Calculated properties

Task: estimate the GGA-PBEsol result for AsIn5N2PSb (Cm) (remark: without LO-TO splitting).
Answer: ω_max(Γ) 476 cm-1

Q: What does GGA-PBEsol give for GaLa3Zn2 (P4/mmm)?
A: The elastic stiffness coefficient c33 is 74.55 GPa, the elastic stiffness coefficient c44 is 35.97 GPa, the free-carrier plasma energy averaged over all directions is 4.295 eV, the ω_p (basal plane) is 4.281 eV, the Drude ħω_p (c-axis component) is 4.322 eV and the ρ × λ (directional average) is 12.59 10⁻¹⁶ Ω m².

Q: What does GGA-PBEsol give for TiNbO4 (I-4m2) (+2% uniaxial strain along [001]) (remark: without LO-TO splitting)?
A: The ω_max(Γ) is 613 cm-1.

Q: What does TPSS give for GeTiV (I4/mmm) (remark: doubtful: it includes the strain energy of another functional's geometry)?
A: The energy difference ΔE with respect to the P4/nmm phase is 0.95 meV per atom.

Q: What does GGA-PBEsol give for Mg3ZnS4 (R-3m)?
A: The formation energy is -1.3 eV/atom.

Task: estimate the r²SCAN result for AlNTi2 MAX phase ((0001) in-plane biaxial strain of -0.5%).
Answer: ε_⊥ (normal to the (0001) plane) 0.303 %

Q: What does MACE-MPA-0 (machine-learned potential) give for B6GaHf2 (P6/mmm)?
A: The cell volume per atom is 10 Å³ per atom.

Task: estimate the PBE0 result for NbS2Cl2 (C2/m).
Answer: computed E_gap 3.1 eV
Experimentally, NbS2Cl2 (C2/m) has a band gap of 1.89 eV (single crystal, 298 K, indirect, optical absorption).

Task: estimate the HSE result for Ag2CdPbTe4 (I-42m).
Answer: computed E_gap 0.0 eV

Q: What does r²SCAN give for ordered Cr4Al0.5In0.5 (P-1) (remark: not the ground state; doubtful)?
A: The crystal density is 7.449 g/cm³, the average nearest-neighbour interatomic distance is 2.453 angstrom, the lattice parameter a is 4.843 angstrom, the lattice parameter b is 4.846 angstrom, the unit-cell parameter c is 5.822 angstrom and the average distance from Al to its 14 nearest neighbors is 2.710 angstrom.

Q: What does r2SCAN+D3(BJ) give for O4RuW (I4_1md)?
A: The cell volume per atom is 11 Å³ per atom.

Q: What does GFN1-xTB (tight binding) give for ordered ZrS1.5Se0.5 (P3m1) (remark: doubtful: it relaxed to a cell whose proportions differ from the given one's by over 8%)?
A: The elastic stiffness coefficient c33 is 70.68 GPa, the elastic stiffness coefficient c44 is 8.12 GPa and the VRH Poisson's ratio is 0.342.